Calculations on Pa₂FeCdO₈ in I4̄ with DFT (r2SCAN) yield a nearest-neighbour Fe–O distance of 1.81 Å, a nearest-neighbour Pa–O distance of 2.14 Å and a nearest-neighbour Cd–O distance of 2.18 Å. With DFT (r2SCAN), we obtain for In₅AgBa₆ in Cmmm a nearest-neighbour Ba–In distance of 3.57 Å and a nearest-neighbour Ba–Ag distance of 3.60 Å. With r²SCAN+rVV10, we obtain for InSrAs in P3m1 a nearest-neighbour In–As distance of 2.79 Å and a nearest-neighbour Sr–As distance of 3.08 Å. With DFT (r2SCAN), we obtain for ordered CaNi₂Sn₀.₅Ge₁.₅ in P4̄m2 a nearest-neighbour Ni–Ge distance of 2.36 Å, a nearest-neighbour Ni–Sn distance of 2.50 Å and a nearest-neighbour Ca–Ni distance of 3.14 Å. Calculations on La5C2Cl9 in P-1 with DFT (r2SCAN) yield a minimum C–C interatomic distance of 1.47 Å, a nearest-neighbour La–C distance of 2.35 Å and a nearest-neighbour La–Cl distance of 2.86 Å. Calculations on Sc3Ni7Al2 in R-3m with DFT (r2SCAN) yield a minimum Ni–Ni interatomic distance of 2.38 Å, a nearest-neighbour Ni–Al distance of 2.40 Å, a nearest-neighbour Sc–Ni distance of 2.79 Å and a nearest-neighbour Sc–Al distance of 2.86 Å. With DFT (r2SCAN), we obtain for Li3Ag(NO3)4 in R32 a nearest-neighbour N–O distance of 1.25 Å, a nearest-neighbour Li–O distance of 2.05 Å and a nearest-neighbour Ag–O distance of 2.45 Å. Calculations on Pd₂ScSb in Fm3̄m with DFT (r2SCAN) yield a nearest-neighbour Pd–Sb distance of 2.84 Å and a nearest-neighbour Sc–Pd distance of 2.84 Å.